{"formula": "monoclinic Zr₃S₃SeTe₂", "sg": "Cm", "case": "-3% (001) biaxial strain", "xc": "r²SCAN+D3(BJ)", "lowest optical phonon at the zone centre (negative if imaginary) [cm⁻¹]": 45.62}
{"formula": "monoclinic AuAlS₂", "sg": "P2/c", "case": "+2.25% [001] uniaxial strain, lateral dimensions fixed", "xc": "hybrid DFT (HSE06)", "lowest optical phonon at the zone centre (negative if imaginary) [cm⁻¹]": 45.46}
{"formula": "tetragonal Ni₂Cu₂Sn", "sg": "I4mm", "xc": "MACE-MPA-0 (machine-learned potential)", "lowest optical phonon at the zone centre (negative if imaginary) [cm⁻¹]": 107.0}
{"formula": "tetragonal Ca₃Ir₂Au", "sg": "P4/mmm", "xc": "DFT-PBEsol", "lowest optical phonon at the zone centre (negative if imaginary) [cm⁻¹]": 57.46}
{"formula": "orthorhombic In₂AlN₃", "sg": "Cmc2₁", "xc": "DFT (r2SCAN)", "lowest optical phonon at the zone centre (negative if imaginary) [cm⁻¹]": 105.5, "mean lattice thermal conductivity at 300 K [W/(m K)]": 48.97, "mean lattice thermal conductivity at 300 K with a single isotope of each element [W/(m K)]": 49.25}
{"formula": "tetragonal TiRhCu₂Al₈", "sg": "P422", "xc": "PET-OMat-S (machine-learned potential)", "lowest optical phonon at the zone centre (negative if imaginary) [cm⁻¹]": 31.15}
{"formula": "cubic K₂PdH₆", "sg": "Fm3̄m", "xc": "DFT-PBEsol", "lowest optical phonon at the zone centre (negative if imaginary) [cm⁻¹]": 114.7, "mean electronic relative permittivity": 2.947, "long-wavelength refractive index (mean over directions)": 1.717, "birefringence (extraordinary less ordinary index)": 0.000}
{"formula": "Fe6PbSi", "sg": "P4/mmm", "xc": "PET-OMat-S (machine-learned potential)", "lowest optical phonon at the zone centre (negative if imaginary) [cm⁻¹]": 80.19}
{"formula": "trigonal HfZr₂O₆", "sg": "P3̄1m", "xc": "DFT (r2SCAN)", "lowest optical phonon at the zone centre (negative if imaginary) [cm⁻¹]": 43.40, "mean electronic relative permittivity": 4.698, "long-wavelength refractive index (mean over directions)": 2.167, "birefringence (extraordinary less ordinary index)": -0.175}
{"formula": "AuAgIn4", "sg": "P2/m", "case": "on the lattice of AuAgSn4", "xc": "DFT (r2SCAN)", "lowest optical phonon at the zone centre (negative if imaginary) [cm⁻¹]": 45.05}
{"formula": "trigonal Ru₂NiAl₃", "sg": "P3̄m1", "case": "under 7.5 GPa pressure", "xc": "DFT (r2SCAN)", "lowest optical phonon at the zone centre (negative if imaginary) [cm⁻¹]": 205.4}
{"formula": "monoclinic CsKO₂Cl", "sg": "Cm", "case": "with the lattice vectors of CsRbO₂Cl", "xc": "SevenNet-0 (machine-learned potential)", "lowest optical phonon at the zone centre (negative if imaginary) [cm⁻¹]": 51.38}
{"formula": "Mo2RhAl", "sg": "Pmmm", "xc": "PET-OMAD-S (machine-learned potential)", "lowest optical phonon at the zone centre (negative if imaginary) [cm⁻¹]": 53.79}
{"formula": "rhombohedral CaMgPH", "sg": "R3̄m", "case": "+1% (112̄0) biaxial strain", "xc": "MACE-MPA-0 (machine-learned potential)", "lowest optical phonon at the zone centre (negative if imaginary) [cm⁻¹]": 109.9}
{"formula": "hexagonal gallium sesquisulfide", "case": "+2% biaxial strain parallel to (112̄0), zero out-of-plane strain", "xc": "DFT-PBEsol", "lowest optical phonon at the zone centre (negative if imaginary) [cm⁻¹]": 41.30, "mean electronic relative permittivity": 6.130, "long-wavelength refractive index (mean over directions)": 2.476, "experiment": "unstrained Ga2S3 (γ, F-43m): electronic permittivity = 5.8 (298 K, infrared reflectivity)"}
{"formula": "IrPS", "sg": "P213", "xc": "DFT-PBEsol", "lowest optical phonon at the zone centre (negative if imaginary) [cm⁻¹]": 138.7}
{"formula": "rhombohedral LaGaSe₂", "sg": "R3̄m", "xc": "PET-OMat-S (machine-learned potential)", "lowest optical phonon at the zone centre (negative if imaginary) [cm⁻¹]": 47.23}
{"formula": "Ba3Zr2PbO9", "sg": "P-3m1", "xc": "DFT (r2SCAN)", "lowest optical phonon at the zone centre (negative if imaginary) [cm⁻¹]": 80.03, "mean electronic relative permittivity": 4.625, "long-wavelength refractive index (mean over directions)": 2.151, "birefringence (extraordinary less ordinary index)": -0.002}
{"formula": "TaNb2N3", "sg": "P4/mmm", "xc": "WC", "lowest optical phonon at the zone centre (negative if imaginary) [cm⁻¹]": 138.6}
{"formula": "BaSbAsO6", "sg": "P312", "xc": "PET-OMAD-S+D3(BJ) (machine-learned potential)", "lowest optical phonon at the zone centre (negative if imaginary) [cm⁻¹]": 97.59, "mean lattice thermal conductivity at 300 K [W/(m K)]": 6.437, "lattice thermal conductivity across the c axis at 300 K [W/(m K)]": 7.614, "lattice thermal conductivity along the c axis at 300 K [W/(m K)]": 4.082, "mean lattice thermal conductivity at 300 K with a single isotope of each element [W/(m K)]": 6.465}
{"formula": "tetragonal Sr₂MnSnO₆", "sg": "I4/m", "case": "+1.2% (001) biaxial strain", "xc": "hybrid DFT (HSE06)", "lowest optical phonon at the zone centre (negative if imaginary) [cm⁻¹]": -69.89}
{"formula": "rhombohedral CdTlAsSe", "sg": "R3m", "xc": "PET-OMat-S+D3(BJ) (machine-learned potential)", "lowest optical phonon at the zone centre (negative if imaginary) [cm⁻¹]": 26.63}
{"formula": "LaRu2GeP", "sg": "I4mm", "case": "+2% biaxial strain in the (001) plane, other dimensions held", "xc": "DFT (r2SCAN)", "lowest optical phonon at the zone centre (negative if imaginary) [cm⁻¹]": 98.37}
{"formula": "SrCuSn", "sg": "P4/nmm", "xc": "hybrid DFT (HSE06)", "lowest optical phonon at the zone centre (negative if imaginary) [cm⁻¹]": 48.90}